Calculated properties

the reaction RhO(chd)* → Rh(chd)* + O* on Rh(100), chd: 1,3-cyclohexadiene
functional: r2SCAN+rVV10//rev-vdW-DF2
remark: the same calculation in rev-vdW-DF2 missed its lab check
intrinsic activation energy of the surface step, from the adsorbed reactant: 0.21 eV

reaction H2* → 2 H* on Ru(10-15) precovered with 1.2 cymene per nm², 1.69 nm² cell, cymene: p-cymene
functional: rev-vdW-DF2
remark: this method missed its lab check on clean surfaces' barriers; an adsorbed state may be short-lived; it may split as it lands
intrinsic activation energy of the surface step, from the adsorbed reactant: 0.01 eV

loss of one H atom from adsorbed CH2 to the Ir(100) surface, leaving CH* and H*
functional: r2SCAN+rVV10//rev-vdW-DF2
remark: the same calculation in rev-vdW-DF2 missed its lab check
intrinsic activation energy of the surface step, from the adsorbed reactant: 0.20 eV

HCOOH* → CHOH* + O* on EtCp-precovered Mo(110) (2.3 EtCp/nm²), 1.75 nm² cell
functional: RPBE//rev-vdW-DF2
intrinsic activation energy of the surface step, from the adsorbed reactant: 0.66 eV
reverse activation barrier from the separately adsorbed products: 1.15 eV